At the r2SCAN molecular dynamics level, the recoil ejection of F from the surface of F-modified α-Al₂O₃(0001) (O → 2 F, 2.9 nm⁻², from the bare surface) (one trajectory with 10.07 eV imparted along the outward normal to F lying 0.32 Å below the uppermost atom and held to the surface by 2 F-Al bonds, 1.37 nm² surface cell at 0 K) (remark: the fragment may still share charge with the slab where its flight was stopped) shows a kinetic energy of the F along the normal (at 5.44 fs) of 8.82 eV, a kinetic energy of the F along the normal (at 11.45 fs) of 6.79 eV, a kinetic energy of the F along the normal (at 17.13 fs) of 5.33 eV, a kinetic energy of the F along the normal (at 24.88 fs) of 4.02 eV, a kinetic energy of the F along the normal (at 33.71 fs) of 3.13 eV and a kinetic energy of the F along the normal (at 41.86 fs) of 2.62 eV.

According to r2SCAN molecular dynamics, the recoil ejection of F from the surface of (110)-oriented aluminum with 6.7 × 10¹⁴ fluorine atoms/cm² added to its bare surface (outward normal impulse on an outermost fluorine atom bound to 1 surface aluminum atom, recoil energy 8.173 eV, one trajectory in a 0.90 nm² simulation cell at 0 K) has a kinetic energy of the F along the normal (at 6.17 fs) of 6.31 eV, a kinetic energy of the F along the normal (at 13.52 fs) of 4.14 eV, a kinetic energy of the F along the normal (at 21.04 fs) of 2.77 eV, a kinetic energy of the F along the normal (at 32.37 fs) of 1.73 eV, a kinetic energy of the F along the normal (at 46.26 fs) of 1.26 eV and a kinetic energy of the F along the normal (at 59.25 fs) of 1.09 eV.